DFT results

[scalar-relativistic LDA] isolated neutral Fe–Sn atom pair, lowest electronic state found, relative to the separate atoms (remark: not checked against measurements): pair interaction energy at an interatomic distance of 2.2 Å = -3.115 eV
[scalar-relativistic LDA] isolated neutral Al–Tc atom pair, lowest electronic state found, relative to the separate atoms (remark: not checked against measurements): pair interaction energy at an interatomic distance of 1.1 Å = 59.35 eV, pair interaction energy at an interatomic distance of 1.2 Å = 37.36 eV, pair interaction energy at an interatomic distance of 1.3 Å = 23.18 eV, pair interaction energy at an interatomic distance of 1.4 Å = 13.99 eV, pair interaction energy at an interatomic distance of 1.5 Å = 7.711 eV, pair interaction energy at an interatomic distance of 1.6 Å = 3.653 eV
[scalar-relativistic CCSD(T)] isolated neutral Sc–Nb atom pair, lowest electronic state found, relative to the separate atoms (remark: not checked against measurements): pair interaction energy at an interatomic distance of 0.4 Å = 2844.8 eV, pair interaction energy at an interatomic distance of 0.45 Å = 2034.7 eV, pair interaction energy at an interatomic distance of 0.5 Å = 1500.1 eV, pair interaction energy at an interatomic distance of 0.6 Å = 862.9 eV, pair interaction energy at an interatomic distance of 0.7 Å = 518.9 eV, pair interaction energy at an interatomic distance of 0.8 Å = 310.3 eV
[scalar-relativistic LDA] isolated neutral Mn–Pb atom pair, lowest electronic state found, relative to the separate atoms (remark: not checked against measurements): pair interaction energy at an interatomic distance of 0.8 Å = 465.3 eV, pair interaction energy at an interatomic distance of 0.9 Å = 289.5 eV
[scalar-relativistic CCSD(T)] isolated neutral Sc–Br atom pair, lowest electronic state found, relative to the separate atoms (remark: not checked against measurements): pair interaction energy at an interatomic distance of 2.2 Å = -3.591 eV
[scalar-relativistic Hartree-Fock] isolated neutral Au–Hg atom pair, lowest electronic state found, relative to the separate atoms (remark: not checked against measurements): pair interaction energy at an interatomic distance of 0.45 Å = 8240.4 eV, pair interaction energy at an interatomic distance of 0.5 Å = 5720.2 eV, pair interaction energy at an interatomic distance of 0.6 Å = 2992.5 eV, pair interaction energy at an interatomic distance of 0.7 Å = 1686.8 eV, pair interaction energy at an interatomic distance of 0.8 Å = 993.0 eV, pair interaction energy at an interatomic distance of 0.9 Å = 605.7 eV
[scalar-relativistic PBE0] isolated neutral Ti–Ba atom pair, lowest electronic state found, relative to the separate atoms (remark: not checked against measurements): pair interaction energy at an interatomic distance of 0.7 Å = 635.0 eV, pair interaction energy at an interatomic distance of 0.8 Å = 401.5 eV, pair interaction energy at an interatomic distance of 0.9 Å = 265.0 eV, pair interaction energy at an interatomic distance of 1 Å = 175.2 eV, pair interaction energy at an interatomic distance of 1.1 Å = 115.2 eV, pair interaction energy at an interatomic distance of 1.2 Å = 77.37 eV
[scalar-relativistic ωB97M-V] isolated neutral K–Pb atom pair, lowest electronic state found, relative to the separate atoms (remark: not checked against measurements): pair interaction energy at an interatomic distance of 0.7 Å = 737.0 eV, pair interaction energy at an interatomic distance of 0.8 Å = 450.9 eV, pair interaction energy at an interatomic distance of 0.9 Å = 287.6 eV
[scalar-relativistic MP2] isolated neutral P–Rb atom pair, lowest electronic state found, relative to the separate atoms (remark: not checked against measurements): pair interaction energy at an interatomic distance of 0.5 Å = 1134.0 eV, pair interaction energy at an interatomic distance of 0.6 Å = 637.6 eV, pair interaction energy at an interatomic distance of 0.7 Å = 389.6 eV, pair interaction energy at an interatomic distance of 0.8 Å = 256.0 eV, pair interaction energy at an interatomic distance of 0.9 Å = 175.0 eV, pair interaction energy at an interatomic distance of 1 Å = 119.0 eV
[scalar-relativistic Hartree-Fock] isolated neutral Ge–Mo atom pair, lowest electronic state found, relative to the separate atoms (remark: not checked against measurements): pair interaction energy at an interatomic distance of 1.3 Å = 45.33 eV, pair interaction energy at an interatomic distance of 1.4 Å = 29.69 eV, pair interaction energy at an interatomic distance of 1.5 Å = 19.54 eV, pair interaction energy at an interatomic distance of 1.6 Å = 12.88 eV, pair interaction energy at an interatomic distance of 1.8 Å = 5.496 eV, pair interaction energy at an interatomic distance of 2 Å = 2.143 eV
[scalar-relativistic LDA] an isolated pair of neutral He and Au atoms, lowest electronic state found, relative to the separate atoms (remark: not checked against measurements): pair interaction energy at an interatomic distance of 0.1 Å = 9628.6 eV, pair interaction energy at an interatomic distance of 0.125 Å = 6559.0 eV, pair interaction energy at an interatomic distance of 0.15 Å = 4666.0 eV, pair interaction energy at an interatomic distance of 0.2 Å = 2583.4 eV, pair interaction energy at an interatomic distance of 0.25 Å = 1581.9 eV, pair interaction energy at an interatomic distance of 0.3 Å = 1041.9 eV
[scalar-relativistic Hartree-Fock] isolated neutral B–Cl atom pair, lowest electronic state found, relative to the separate atoms (remark: not checked against measurements): pair interaction energy at an interatomic distance of 0.3 Å = 927.8 eV, pair interaction energy at an interatomic distance of 0.35 Å = 646.0 eV, pair interaction energy at an interatomic distance of 0.4 Å = 461.8 eV, pair interaction energy at an interatomic distance of 0.45 Å = 339.4 eV, pair interaction energy at an interatomic distance of 0.5 Å = 256.6 eV, pair interaction energy at an interatomic distance of 0.6 Å = 158.6 eV
[scalar-relativistic Hartree-Fock] an isolated pair of neutral Ge and Ba atoms, lowest electronic state found, relative to the separate atoms (remark: not checked against measurements): pair interaction energy at an interatomic distance of 2.2 Å = 2.727 eV, pair interaction energy at an interatomic distance of 2.4 Å = 0.879 eV, pair interaction energy at an interatomic distance of 2.6 Å = -0.439 eV
[scalar-relativistic ωB97M-V] isolated neutral H–Ti atom pair, lowest electronic state found, relative to the separate atoms (remark: not checked against measurements): pair interaction energy at an interatomic distance of 1.2 Å = 0.540 eV, pair interaction energy at an interatomic distance of 1.3 Å = -0.588 eV, pair interaction energy at an interatomic distance of 1.4 Å = -1.330 eV
[scalar-relativistic Hartree-Fock] isolated neutral Br–Rb atom pair, lowest electronic state found, relative to the separate atoms (remark: not checked against measurements): pair interaction energy at an interatomic distance of 0.3 Å = 8294.5 eV, pair interaction energy at an interatomic distance of 0.35 Å = 5624.8 eV, pair interaction energy at an interatomic distance of 0.4 Å = 3897.9 eV, pair interaction energy at an interatomic distance of 0.45 Å = 2794.9 eV, pair interaction energy at an interatomic distance of 0.5 Å = 2079.8 eV, pair interaction energy at an interatomic distance of 0.6 Å = 1144.3 eV
[scalar-relativistic PBE0] an isolated pair of neutral Mo and Sb atoms, lowest electronic state found, relative to the separate atoms (remark: not checked against measurements): pair interaction energy at an interatomic distance of 2.4 Å = -1.779 eV
[scalar-relativistic r2SCAN] isolated neutral P–Fe atom pair, lowest electronic state found, relative to the separate atoms (remark: not checked against measurements): pair interaction energy at an interatomic distance of 1.1 Å = 34.40 eV, pair interaction energy at an interatomic distance of 1.2 Å = 21.12 eV, pair interaction energy at an interatomic distance of 1.3 Å = 12.42 eV, pair interaction energy at an interatomic distance of 1.4 Å = 6.617 eV, pair interaction energy at an interatomic distance of 1.5 Å = 2.902 eV, pair interaction energy at an interatomic distance of 1.6 Å = 0.587 eV
[scalar-relativistic CCSD(T)] an isolated pair of neutral K and Hf atoms, lowest electronic state found, relative to the separate atoms (remark: not checked against measurements; lacks spin-orbit coupling, which matters here): pair interaction energy at an interatomic distance of 1 Å = 144.3 eV, pair interaction energy at an interatomic distance of 1.1 Å = 95.62 eV, pair interaction energy at an interatomic distance of 1.2 Å = 64.90 eV, pair interaction energy at an interatomic distance of 1.3 Å = 44.82 eV, pair interaction energy at an interatomic distance of 1.4 Å = 31.36 eV, pair interaction energy at an interatomic distance of 1.5 Å = 21.95 eV
[scalar-relativistic PBE0] isolated neutral Lu–Hf atom pair, lowest electronic state found, relative to the separate atoms (remark: not checked against measurements; lacks spin-orbit coupling, which matters here): pair interaction energy at an interatomic distance of 1.1 Å = 155.0 eV, pair interaction energy at an interatomic distance of 1.2 Å = 96.76 eV, pair interaction energy at an interatomic distance of 1.3 Å = 61.22 eV, pair interaction energy at an interatomic distance of 1.4 Å = 39.12 eV, pair interaction energy at an interatomic distance of 1.5 Å = 24.82 eV, pair interaction energy at an interatomic distance of 1.6 Å = 15.72 eV
[scalar-relativistic PBE0] isolated neutral Ca–Br atom pair, lowest electronic state found, relative to the separate atoms (remark: not checked against measurements): pair interaction energy at an interatomic distance of 2 Å = -0.934 eV, pair interaction energy at an interatomic distance of 2.2 Å = -2.938 eV
[scalar-relativistic MP2] an isolated pair of neutral Rb and Rh atoms, lowest electronic state found, relative to the separate atoms (remark: not checked against measurements; less sure, as one determinant describes the pair poorly): pair interaction energy at an interatomic distance of 2.2 Å = -0.637 eV
[scalar-relativistic r2SCAN] an isolated pair of neutral As and Pd atoms, lowest electronic state found, relative to the separate atoms (remark: not checked against measurements): pair interaction energy at an interatomic distance of 0.3 Å = 9387.2 eV, pair interaction energy at an interatomic distance of 0.35 Å = 6269.9 eV, pair interaction energy at an interatomic distance of 0.4 Å = 4394.8 eV, pair interaction energy at an interatomic distance of 0.45 Å = 3162.9 eV, pair interaction energy at an interatomic distance of 0.5 Å = 2249.2 eV, pair interaction energy at an interatomic distance of 0.6 Å = 1205.7 eV
[scalar-relativistic r2SCAN] isolated neutral Rb–I atom pair, lowest electronic state found, relative to the separate atoms (remark: not checked against measurements): pair interaction energy at an interatomic distance of 0.7 Å = 991.5 eV, pair interaction energy at an interatomic distance of 0.8 Å = 604.0 eV, pair interaction energy at an interatomic distance of 0.9 Å = 383.6 eV, pair interaction energy at an interatomic distance of 1 Å = 255.1 eV, pair interaction energy at an interatomic distance of 1.1 Å = 175.5 eV, pair interaction energy at an interatomic distance of 1.2 Å = 123.0 eV
[scalar-relativistic CCSD(T)] an isolated pair of neutral Nb and W atoms, lowest electronic state found, relative to the separate atoms (remark: not checked against measurements): pair interaction energy at an interatomic distance of 0.4 Å = 6985.5 eV, pair interaction energy at an interatomic distance of 0.45 Å = 4895.4 eV, pair interaction energy at an interatomic distance of 0.5 Å = 3445.4 eV, pair interaction energy at an interatomic distance of 0.6 Å = 1813.0 eV, pair interaction energy at an interatomic distance of 0.7 Å = 1031.6 eV, pair interaction energy at an interatomic distance of 0.8 Å = 607.2 eV
[scalar-relativistic CCSD(T)] isolated neutral Co–Ir atom pair, lowest electronic state found, relative to the separate atoms (remark: not checked against measurements): pair interaction energy at an interatomic distance of 0.35 Å = 7428.2 eV, pair interaction energy at an interatomic distance of 0.9 Å = 238.2 eV
[scalar-relativistic LDA] isolated neutral V–Os atom pair, lowest electronic state found, relative to the separate atoms (remark: not checked against measurements): pair interaction energy at an interatomic distance of 0.7 Å = 668.1 eV, pair interaction energy at an interatomic distance of 0.8 Å = 373.6 eV, pair interaction energy at an interatomic distance of 0.9 Å = 212.7 eV
[scalar-relativistic MP2] isolated neutral H–F atom pair, lowest electronic state found, relative to the separate atoms (remark: not checked against measurements): pair interaction energy at an interatomic distance of 0.6 Å = 1.421 eV, pair interaction energy at an interatomic distance of 0.7 Å = -3.595 eV, pair interaction energy at an interatomic distance of 0.8 Å = -5.632 eV
[scalar-relativistic LDA] an isolated pair of neutral H and Ne atoms, lowest electronic state found, relative to the separate atoms (remark: not checked against measurements): pair interaction energy at an interatomic distance of 1.2 Å = 1.540 eV, pair interaction energy at an interatomic distance of 1.3 Å = 1.101 eV, pair interaction energy at an interatomic distance of 1.4 Å = 0.776 eV, pair interaction energy at an interatomic distance of 1.5 Å = 0.538 eV, pair interaction energy at an interatomic distance of 1.6 Å = 0.365 eV, pair interaction energy at an interatomic distance of 1.8 Å = 0.153 eV
[scalar-relativistic PBE0] isolated neutral Al–Tl atom pair, lowest electronic state found, relative to the separate atoms (remark: not checked against measurements): pair interaction energy at an interatomic distance of 0.25 Å = 9874.4 eV, pair interaction energy at an interatomic distance of 0.3 Å = 6342.3 eV, pair interaction energy at an interatomic distance of 0.35 Å = 4280.1 eV, pair interaction energy at an interatomic distance of 0.4 Å = 2991.7 eV, pair interaction energy at an interatomic distance of 0.45 Å = 2136.1 eV, pair interaction energy at an interatomic distance of 0.5 Å = 1552.5 eV
[scalar-relativistic PBE0] an isolated pair of neutral Cr and Hf atoms, lowest electronic state found, relative to the separate atoms (remark: not checked against measurements): pair interaction energy at an interatomic distance of 0.3 Å = 9571.4 eV, pair interaction energy at an interatomic distance of 0.35 Å = 6362.4 eV, pair interaction energy at an interatomic distance of 0.4 Å = 4315.1 eV, pair interaction energy at an interatomic distance of 0.45 Å = 2991.6 eV, pair interaction energy at an interatomic distance of 0.5 Å = 2129.0 eV, pair interaction energy at an interatomic distance of 0.6 Å = 1146.9 eV
[scalar-relativistic CCSD(T)] isolated neutral Al–Co atom pair, lowest electronic state found, relative to the separate atoms (remark: not checked against measurements): pair interaction energy at an interatomic distance of 2 Å = -0.837 eV
[scalar-relativistic LDA] an isolated pair of neutral K and Fe atoms, lowest electronic state found, relative to the separate atoms (remark: not checked against measurements): pair interaction energy at an interatomic distance of 1.8 Å = 0.659 eV, pair interaction energy at an interatomic distance of 2 Å = -0.306 eV, pair interaction energy at an interatomic distance of 2.2 Å = -0.806 eV, pair interaction energy at an interatomic distance of 2.4 Å = -1.117 eV